LDA gives TiO2 (anatase) with mixed substitutional and interstitial Sc doping (3 in place of Ti and 1 interstitial per 12 f.u.) (lowest arrangement found, stress-free, space group P1, the ideal anatase cell's axes a ≤ b, single domain at 0 K and fixed strain) (remark: the same calculation in r2SCAN+rVV10 missed its lab check; the cell is polar, so this may be a frozen ferroelectric's response) a secant permittivity along b between ±1 MV/cm of 80.2, a field-induced polarization at 1 MV/cm along the b axis, for the stiffer field polarity of 6.39 μC/cm2, a charged energy density for a b-axis field of 1 MV/cm with the dielectrically stiffer polarity of 2.49 J/cm³, an induced polarisation along the b axis at 1 MV/cm (softer polarity) of 7.64 μC/cm2 and a charged energy density for a b-axis field of 1 MV/cm with the dielectrically softer polarity of 2.62 J/cm³. optB88-vdW//rev-vdW-DF2 predicts that MoO(OH)Cl2(ads) → MoO2Cl2(ads) + H(ads) on hexagonal MoSi2(10-11) (Si termination) (remark: the same calculation in rev-vdW-DF2 missed its lab check) has an activation barrier relative to the adsorbed reactant of 0.72 eV. r²SCAN on HSE06 geometries gives Ag on Si's site next to interstitial H in diamond cubic Si in Fd-3m (charge -1, spin 1/2, about Cs symmetry, nucleus: Ag with 1 H at 1.76 Å and 4 Si at 2.36 to 2.79 Å, part of the defect, 2.45 Å from the atom with the most spin) (remark: not fully relaxed) an atomic spin population (Voronoi partitioning) of 0.148 electrons. r²SCAN predicts that Nb substituted at the W position in non-crystalline W2N (mean over sites) (remark: not checked against measurements; a learned potential made the glass; sites were chosen for an easy hop of the host's atom) has an attractive interaction energy with a neighbouring W vacancy (negative if repulsive) of 0.12 eV. r²SCAN+rVV10 gives the reaction 1/2 Br2(g) → Br(surface) on germanium (100) surface, initially bare with p(2×2) buckled dimers, with 9.4 × 10¹⁴ Br atoms/cm² adsorbed (1.28 nm² cell) (remark: this method missed its lab check on metals; a rebuilt layer, which a real surface needn't reach) an avg. reaction energy, zero to current coverage of -1.59 eV and an average reaction energy from 7.8 per nm² to this coverage of -1.07 eV. LAK on r²SCAN geometries gives a Ga atom (bonded to 4 O at 1.84 to 1.89 Å) in amorphous In-Ga-Zn-O (In:Ga:Zn = 1:4:1) (defect-free, quenched sample 1) (remark: such values missed their lab check; a learned potential made the glass) a ⁷¹Ga NMR quadrupolar coupling parameter C_Q of -7.3 MHz. r²SCAN+rVV10 predicts that Pt_Mo + H adatom pair in a suspended 2H-MoS2 monolayer (remark: not checked against measurements) has a formation energy when neutral (from fcc Pt, H2 gas and bcc Mo) of 4.41 eV. HSE06 on r²SCAN geometries predicts that an O atom (bonded to 1 Ga and 2 Zn; 3.02 Å from the defect) at an O vacancy holding one H (charge -1; as H on metal; the missing O was bonded to 2 In and 1 Zn; nearest metals Zn at 1.8 Å, In at 2.3 Å, In at 2.3 Å, Ga at 3.2 Å and Ga at 3.7 Å) in amorphous InGaZnO4 of low density (4.75 g/cm³) (remark: such values missed their lab check; a learned potential made the glass; metals trap two of the electrons, and in HSE06 such forms are almost never as stable as charge +1) has a ¹⁷O quadrupolar coupling constant C_Q of 5.82 MHz. r²SCAN-D4//ωB97X-D3(BJ) predicts that the gas-phase dissociative ionization e⁻ + MnBr3 → MnBr2⁺ + Br + 2 e⁻ (remark: not checked against measurements) has a thermodynamic threshold energy at 0 K of 11.80 eV. RPBE//rev-vdW-DF2 gives SiCl3I(ads) → SiCl2I(ads) + Cl(ads) on Ni-terminated δ-Ni2Si(100) (axes b < a < c) (remark: the saddle is mainly another motion than the bond's breaking) an activation barrier relative to the adsorbed reactant of 0.43 eV and a saddle-point energy with respect to the gaseous reactant of 0.21 eV. r²SCAN gives Pca2₁ HfO2 ((011) film at -1% biaxial strain, single domain, axis 1 the long one and 3 along the polarization as counted from fluorite) (remark: not checked against measurements) a piezoelectric coefficient e33 of -1.23 C/m², a piezoelectric coefficient e31 of -1.39 C/m², a piezoelectric coefficient e32 of -1.33 C/m², a piezoelectric coefficient e15 of -0.16 C/m² and a piezoelectric coefficient e24 of 0.70 C/m². ωB97X-D3(BJ) predicts that the transition state of the gas-phase insertion GeH4 + GeH2 → GeH3GeH3 (singlet path) has an absolute value of the imaginary frequency of 117 cm⁻¹, a Ge–H bond length for the shorter additional bond between the two reactants of 2.25 angstrom, a Mayer bond order of the shorter additional Ge-H bond between the two reactants of 0.15, a r(Ge-H) for the longer additional inter-reactant bond of 2.26 angstrom, a MBO(Ge–H) for the longer additional inter-reactant bond of 0.14 and a net charge of the first reactant fragment from Hirshfeld population analysis of 0.03 e.